Compound & Case & Functional & Remark & Polar displacement of the metals along the metal-oxygen chain axis [Å] \\
\hline
2D NbOBr$_2$ (monolayer, NbOI$_2$ prototype) & biaxial strain of +4%, optimized from a polar starting geometry & DFT-r2SCAN & the same calculation in r2SCAN+rVV10 missed its lab check & 0.248 \\
2D NbOCl$_2$ (monolayer, NbOI$_2$ prototype) & biaxial strain of -4%, optimized from a polar starting geometry & r2SCAN+rVV10 & this method missed its lab check; it has no polar well & 0.000 \\